Computed values

When an O atom (bonded to 3 In and 1 Zn; 3.64 Å from the defect) at an O vacancy holding two H (charge 0; as two H on metals; the missing O was bonded to 4 In; nearest metals In at 2.1 Å, In at 2.3 Å, In at 2.4 Å, In at 2.8 Å and Zn at 3.7 Å) in amorphous In-Zn oxide (In:Zn = 2:1) is calculated with r2SCAN (remark: such values missed their lab check; a learned potential made the glass), the ¹⁷O quadrupole coupling constant (C_Q) is 1.25 MHz and the EFG asymmetry parameter η is 0.35.
When an O atom (bonded to 3 Ga at 1.83 to 1.89 Å) in amorphous In-Ga-Zn oxide (In:Ga:Zn = 2:3:1) (defect-free, quenched sample 8) is calculated with HSE06 on r2SCAN geometries (remark: such values missed their lab check; a learned potential made the glass), the ¹⁷O quadrupole coupling constant (C_Q) is 6.01 MHz.
When an O atom (bonded to 1 Ga and 3 Zn; 2.73 Å from the defect) at an O vacancy (charge 0; the missing O was bonded to 5 Zn; nearest metals Zn at 1.9 Å, Zn at 2.0 Å, Zn at 2.1 Å, Zn at 2.4 Å and Zn at 2.6 Å) in a-Ga-Zn-O (cation ratio Ga:Zn = 1:5) is calculated with LAK on r2SCAN geometries (remark: such values missed their lab check; a learned potential made the glass), the ¹⁷O quadrupole coupling constant (C_Q) is -3.01 MHz.
When an O atom (bonded to 1 In and 2 Ga; 2.50 Å from the defect) at interstitial H (charge -1; as H on metal; nearest metals Ga at 1.7 Å, In at 2.2 Å, In at 2.8 Å, Ga at 2.9 Å and Ga at 3.1 Å) in amorphous In-Ga oxide (In:Ga = 2:1) is calculated with HSE06 on r2SCAN geometries (remark: such values missed their lab check; a learned potential made the glass; the structure isn't a minimum in HSE06; usually not the lowest form at this charge), the ¹⁷O quadrupole coupling constant (C_Q) is 4.48 MHz.
We ran LAK on r2SCAN geometries on an O atom (neighbours Zn at 1.94 Å (which has 4 O), Zn at 2.03 Å (3 O), In at 2.11 Å (5 O), Zn at 2.22 Å (5 O); 3.25 Å from the defect) at an O vacancy (charge 0; the missing O was bonded to 3 In and 2 Zn; nearest metals Zn at 1.6 Å, In at 1.9 Å, In at 2.4 Å, Zn at 2.4 Å and In at 2.7 Å) in a-In-Zn-O (cation ratio In:Zn = 1:2) (remark: such values missed their lab check; a learned potential made the glass; includes a lasting rearrangement of the glass) and found that its ¹⁷O quadrupole coupling constant (C_Q) is -2.30 MHz and its EFG asymmetry parameter η is 0.68.
We ran HSE06 on r2SCAN geometries on an O atom (bonded to 3 Zn; 3.19 Å from the defect) at an O vacancy with one H 2.2 Å away (charge -1; as H on metal; the missing O was bonded to 4 Zn; the metals nearest to the vacant site are Zn at 1.6 Å, Zn at 1.6 Å, Zn at 1.9 Å, Zn at 2.3 Å and Zn at 3.4 Å) in a-In-Zn-O (cation ratio In:Zn = 1:5) (remark: such values missed their lab check; a learned potential made the glass; it may ionize in a larger cell; metals trap two of the electrons, and in HSE06 such forms are almost never as stable as charge +1) and found that its ¹⁷O quadrupole coupling constant (C_Q) is 4.99 MHz.
When an O atom (bonded to 1 In and 3 Zn; 3.56 Å from the defect) at an O vacancy (charge 0; the missing O was bonded to 1 In, 1 Ga and 2 Zn; nearest metals Zn at 1.6 Å, Zn at 1.6 Å, In at 2.0 Å, Ga at 2.3 Å and Zn at 3.3 Å) in amorphous In-Ga-Zn-O (In:Ga:Zn = 2:1:3) is calculated with LAK on r2SCAN geometries (remark: such values missed their lab check; a learned potential made the glass), the ¹⁷O quadrupole coupling constant (C_Q) is -3.13 MHz.
When an O atom (bonded to 1 In and 2 Ga; 2.17 Å from the defect) at an O vacancy (charge 0; the missing O was bonded to 1 In and 2 Ga; nearest metals Ga at 1.3 Å, Ga at 1.8 Å, In at 2.4 Å, Ga at 3.3 Å and Ga at 3.6 Å) in a-In-Ga-O (cation ratio In:Ga = 1:5) is calculated with LAK on r2SCAN geometries (remark: such values missed their lab check; a learned potential made the glass), the ¹⁷O quadrupole coupling constant (C_Q) is 5.49 MHz.
We ran r2SCAN on an O atom (bonded to 2 Ga and 1 Zn at 1.81 to 1.93 Å) in a-Ga-Zn-O (cation ratio Ga:Zn = 1:1) (pristine, quenched model 8) (remark: such values missed their lab check; a learned potential made the glass) and found that its ¹⁷O quadrupole coupling constant (C_Q) is 5.86 MHz and its EFG asymmetry parameter η is 0.23.
When an O atom (bonded to 1 Ga and 2 Zn; to 1 Ga and 3 Zn without the defect; 3.51 Å from the defect) at an O vacancy with one H 4.2 Å away (charge -1; as H on metal; the missing O was bonded to 4 Zn; the metals nearest to the vacant site are Zn at 1.5 Å, Zn at 1.7 Å, In at 2.1 Å, Zn at 2.7 Å and Zn at 3.3 Å) in amorphous In-Ga-Zn-O (In:Ga:Zn = 1:1:4) is calculated with r2SCAN (remark: such values missed their lab check; a learned potential made the glass; it may ionize in a larger cell; metals trap two of the electrons, and in HSE06 such forms are almost never as stable as charge +1), the ¹⁷O quadrupole coupling constant (C_Q) is 3.87 MHz and the EFG asymmetry parameter η is 0.65.
We ran HSE06 on r2SCAN geometries on an O atom (bonded to 3 Ga; 3.62 Å from the defect) at interstitial H (charge -1; as a hydroxyl; nearest metals Ga at 2.4 Å, Ga at 2.4 Å, Ga at 2.9 Å, Ga at 3.3 Å and Ga at 3.4 Å) in amorphous Ga2O3 (remark: such values missed their lab check; a learned potential made the glass; metals trap two of the electrons; includes a lasting rearrangement of the glass) and found that its ¹⁷O quadrupole coupling constant (C_Q) is 5.78 MHz.
When an O atom (bonded to 3 Ga at 1.86 to 1.96 Å) in amorphous In-Ga oxide (In:Ga = 1:1) (defect-free, quenched sample 6) is calculated with HSE06 on r2SCAN geometries (remark: such values missed their lab check; a learned potential made the glass), the ¹⁷O quadrupole coupling constant (C_Q) is 4.07 MHz.
When an O atom (bonded to 1 In, 1 Ga and 1 Zn at 1.80 to 2.10 Å) (the lower in coupling of 2 such) in amorphous In-Ga-Zn oxide (In:Ga:Zn = 1:1:2) (defect-free, quenched sample 8) is calculated with HSE06 on r2SCAN geometries (remark: such values missed their lab check; a learned potential made the glass), the ¹⁷O quadrupole coupling constant (C_Q) is 4.59 MHz.
When an O atom (bonded to 4 In at 2.13 to 2.38 Å) in amorphous In-Ga-Zn-O (In:Ga:Zn = 5:1:6) (pristine, quenched model 6) is calculated with HSE06 on r2SCAN geometries (remark: such values missed their lab check; a learned potential made the glass), the ¹⁷O quadrupole coupling constant (C_Q) is -2.50 MHz.
When an O atom (bonded to 2 Ga and 1 Zn; 3.65 Å from the defect) at interstitial H (charge -1; as H on metal; nearest metals Ga at 1.6 Å, Zn at 1.9 Å, Ga at 3.0 Å, Ga at 3.3 Å and Ga at 3.6 Å) in amorphous Ga-Zn oxide (Ga:Zn = 2:1) is calculated with r2SCAN (remark: such values missed their lab check; a learned potential made the glass; usually not the lowest form at this charge; includes a lasting rearrangement of the glass; the sign means little, as η is near 1), the ¹⁷O quadrupole coupling constant (C_Q) is 4.51 MHz and the EFG asymmetry parameter η is 0.98.
When an O atom (bonded to 2 Ga and 1 Zn; 2.83 Å from the defect) at an O vacancy with one H 3.9 Å away (charge -1; as H on metal; the missing O was bonded to 1 In and 2 Ga; the metals nearest to the vacant site are In at 1.4 Å, Ga at 1.7 Å, Zn at 2.2 Å, Ga at 2.8 Å and Zn at 3.6 Å) in amorphous In-Ga-Zn-O (In:Ga:Zn = 1:2:1) is calculated with HSE06 on r2SCAN geometries (remark: such values missed their lab check; a learned potential made the glass; metals trap two of the electrons, and in HSE06 such forms are almost never as stable as charge +1), the ¹⁷O quadrupole coupling constant (C_Q) is 4.35 MHz.
When an O atom (bonded to 2 In and 2 Zn; 3.61 Å from the defect) at interstitial H (charge -1; as a hydroxyl; nearest metals Zn at 2.3 Å, Zn at 2.4 Å, In at 2.5 Å, Zn at 2.7 Å and Ga at 2.8 Å) in amorphous In-Ga-Zn-O (In:Ga:Zn = 5:1:3) is calculated with LAK on r2SCAN geometries (remark: such values missed their lab check; a learned potential made the glass; the structure isn't a minimum in HSE06; it may ionize in a larger cell; metals trap two of the electrons, and in HSE06 such forms are almost never as stable as charge +1; includes a lasting rearrangement of the glass; the sign means little, as η is near 1), the ¹⁷O quadrupole coupling constant (C_Q) is -2.68 MHz.
We ran LAK on r2SCAN geometries on an O atom (bonded to 2 In, 1 Ga and 1 Zn; 3.22 Å from the defect) at an O vacancy (charge +2; the missing O was bonded to 1 In, 2 Ga and 1 Zn; nearest metals In at 2.4 Å, Ga at 2.5 Å, Zn at 2.7 Å, Ga at 2.8 Å and Zn at 3.2 Å) in amorphous In-Ga-Zn-O (In:Ga:Zn = 1:4:1) (remark: such values missed their lab check; a learned potential made the glass; includes a lasting rearrangement of the glass) and found that its ¹⁷O quadrupole coupling constant (C_Q) is 1.67 MHz.
When an O atom (bonded to 1 In, 2 Ga and 1 Zn at 1.89 to 2.44 Å) in amorphous In-Ga-Zn-O (In:Ga:Zn = 4:1:1) (pristine, quenched model 6) is calculated with r2SCAN (remark: such values missed their lab check; a learned potential made the glass), the ¹⁷O quadrupole coupling constant (C_Q) is 1.78 MHz and the EFG asymmetry parameter η is 0.73.
When an O atom (bonded to 1 Ga and 2 Zn; 3.27 Å from the defect) at an O vacancy holding one H (charge -1; as H on metal; the missing O was bonded to 3 Ga; nearest metals Ga at 1.5 Å, Ga at 1.9 Å, Ga at 2.0 Å, Zn at 2.5 Å and Zn at 3.4 Å) in amorphous Ga-Zn oxide (Ga:Zn = 1:2) is calculated with HSE06 on r2SCAN geometries (remark: such values missed their lab check; a learned potential made the glass; it may ionize in a larger cell; metals trap two of the electrons, and in HSE06 such forms are almost never as stable as charge +1), the ¹⁷O quadrupole coupling constant (C_Q) is 4.79 MHz.
We ran HSE06 on r2SCAN geometries on an O atom (bonded to 1 In, 1 Ga and 1 Zn; 3.59 Å from the defect) at an O vacancy (charge 0; the missing O was bonded to 1 Ga and 3 Zn; nearest metals Zn at 1.6 Å, Ga at 1.7 Å, Zn at 2.3 Å, Zn at 2.5 Å and In at 3.2 Å) in amorphous In-Ga-Zn-O (In:Ga:Zn = 3:2:1) (remark: such values missed their lab check; a learned potential made the glass) and found that its ¹⁷O quadrupole coupling constant (C_Q) is 5.63 MHz.
We ran r2SCAN on an O atom (bonded to 2 In and 1 Zn; 3.41 Å from the defect) at an O vacancy with one H 2.0 Å away (charge -1; as H on metal; the missing O was bonded to 1 In and 3 Zn; the metals nearest to the vacant site are In at 1.6 Å, Zn at 1.9 Å, Zn at 2.1 Å, Zn at 2.6 Å and Zn at 3.3 Å) in a-In-Zn-O (cation ratio In:Zn = 1:1) (remark: such values missed their lab check; a learned potential made the glass; it may ionize in a larger cell; metals trap two of the electrons, and in HSE06 such forms are almost never as stable as charge +1) and found that its ¹⁷O quadrupole coupling constant (C_Q) is 5.44 MHz and its EFG asymmetry parameter η is 0.37.
When an O atom (neighbours In at 2.13 Å (which has 5 O), In at 2.16 Å (5 O), In at 2.28 Å (6 O), In at 2.38 Å (5 O); 2.61 Å from the defect) at interstitial H (charge -1; as H on metal; nearest metals In at 1.9 Å, In at 1.9 Å, In at 2.3 Å, In at 3.0 Å and Zn at 3.6 Å) in a-In-Zn-O (cation ratio In:Zn = 5:1) is calculated with r2SCAN (remark: such values missed their lab check; a learned potential made the glass; usually not the lowest form at this charge), the ¹⁷O quadrupole coupling constant (C_Q) is 3.11 MHz and the EFG asymmetry parameter η is 0.10.
We ran LAK on r2SCAN geometries on an O atom (bonded to 2 In and 2 Zn; 2.72 Å from the defect) at an O vacancy holding one H (charge -1; as H on metal; the missing O was bonded to 3 In and 1 Ga; nearest metals In at 2.0 Å, Ga at 2.1 Å, In at 2.2 Å, In at 2.2 Å and Zn at 3.3 Å) in amorphous In-Ga-Zn-O (In:Ga:Zn = 3:1:2) (remark: such values missed their lab check; a learned potential made the glass; it may ionize in a larger cell; metals trap two of the electrons, and in HSE06 such forms are almost never as stable as charge +1) and found that its ¹⁷O quadrupole coupling constant (C_Q) is 2.33 MHz.